Calculated properties

| Formula | Symmetry | System | Method | Remark | Electron effective mass m* [mₑ] | measured |
|---|---|---|---|---|---|---|
| KLiTaNbO6 | R3 | 1 + 1 superlattice | GGA-PBE | doubtful: the result may have an error that comes from the set-up or the analysis | 0.85 | - |
| ordered WSe0.25Te1.75 | Pm | - | GGA-PBE | doubtful | 0.46 | - |
| AlBN2 | P3m1 | - | WC | - | 0.49 | - |
| ScGaAl2O6 | Cm | 1 + 1 superlattice | GGA-PBEsol | - | 0.43 | - |
| Al2InGaP2As2 | R3m | 1 + 1 superlattice | GGA-PBE | - | 0.10 | - |
| GaAlAsP | Pm | 3 + 3 superlattice | GGA-PBEsol | - | 0.11 | - |
| GdScO3 | P-3m1 | 4 + 4 superlattice | GGA-PBE | doubtful | 8.33 | - |
| LaTeF | P6_3mc | - | rSCAN | doubtful | 1.44 | - |
| 4H-ZnSe | - | - | LDA | - | 0.09 | ZnSe (phase not stated): electron mass = 0.16 m_e (4.2 K, photoluminescence) |
| Pb2BiTaO6 | Amm2 | - | GGA-PBEsol | - | 0.53 | - |
| CuAu-ordered Al0.5Ga0.5N | - | 1 + 1 superlattice | GGA-PBEsol | - | 0.25 | - |
| WSeS | P-6m2 | 2 + 2 superlattice | rev-vdW-DF2 | - | 0.43 | - |
| BaO2 | Cmcm | - | GGA-PBEsol | - | 0.87 | - |
| A-type Y2O3 | - | - | r²SCAN | - | 0.78 | - |
| AlInPAs | R3m | - | GGA-PBE | - | 0.08 | - |
| MoWSSe3 | P3m1 | 2 + 2 superlattice | GFN1-xTB (tight binding) | - | 0.95 | - |